First-principles data

rhombohedral thallium(III) iodate (No. 148) was studied in r2SCAN+rVV10, where its theoretical smallest direct gap equals 2.73 eV and its theoretical band gap in the presence of spin-orbit coupling equals 2.66 eV. Within HSE06, monoclinic AcBi2K3S6 (No. 12) is found to have a theoretical smallest direct gap of 3.09 eV, a theoretical band gap in the presence of spin-orbit coupling of 2.39 eV and a theoretical min. direct gap (incl. SOC) of 2.39 eV. hexagonal manganese tetrathiomolybdate (No. 187) was studied in HSE06, where its theoretical smallest direct gap equals 1.24 eV. monoclinic Cl9LiTl3V2 (No. 12) was studied in HSE06, where its theoretical smallest direct gap equals 0.69 eV and its theoretical band gap in the presence of spin-orbit coupling equals 0.65 eV. cubic calcium gallate (No. 227) was studied in HSE06, where its theoretical smallest direct gap equals 4.59 eV and its theoretical band gap in the presence of spin-orbit coupling equals 4.55 eV. Within GW (G₀W₀@r2SCAN), trigonal Al4Ga2O9 (No. 165) is found to have a theoretical smallest direct gap of 7.88 eV, a Z(VBM) of 0.81, a renormalisation factor Z at the conduction-band minimum of 0.85, a theoretical band gap in the presence of spin-orbit coupling of 7.83 eV and a theoretical min. direct gap (incl. SOC) of 7.88 eV. Within HSE06, orthorhombic rubidium vanadyl phosphate (No. 19) is found to have a theoretical smallest direct gap of 4.38 eV. Within HSE06, trigonal BaO8TiV2 (No. 164) is found to have a theoretical smallest direct gap of 3.76 eV and a theoretical band gap in the presence of spin-orbit coupling of 3.75 eV. Within HSE06, C14H14BrNO5 (P21) is found to have a theoretical smallest direct gap of 2.92 eV and a theoretical band gap in the presence of spin-orbit coupling of 2.92 eV. triclinic C16H13NO5 (No. 2) was studied in HSE06, where its theoretical smallest direct gap equals 2.36 eV and its theoretical band gap in the presence of spin-orbit coupling equals 2.32 eV. tetragonal CuKNa4O2Te (No. 123) was studied in HSE06, where its theoretical smallest direct gap equals 2.56 eV, its theoretical band gap in the presence of spin-orbit coupling equals 2.24 eV and its theoretical min. direct gap (incl. SOC) equals 2.30 eV. monoclinic EuK5Mo4O16 (No. 10) was studied in HSE06, where its theoretical smallest direct gap equals 3.16 eV. rhombohedral Br2HSc (No. 160) was studied in HSE06, where its theoretical smallest direct gap equals 3.71 eV and its theoretical band gap in the presence of spin-orbit coupling equals 3.50 eV. orthorhombic Cl2CuF2Tl2 (No. 64) was studied in HSE06, where its theoretical smallest direct gap equals 2.62 eV and its theoretical band gap in the presence of spin-orbit coupling equals 2.57 eV. monoclinic CuInSe3Ti (No. 11) was studied in HSE06, where its theoretical smallest direct gap equals 0.41 eV, its theoretical band gap in the presence of spin-orbit coupling equals 0.26 eV and its theoretical min. direct gap (incl. SOC) equals 0.43 eV. Within r2SCAN+rVV10, rhombohedral C18H48Ge4Si (No. 146) is found to have a theoretical smallest direct gap of 4.99 eV.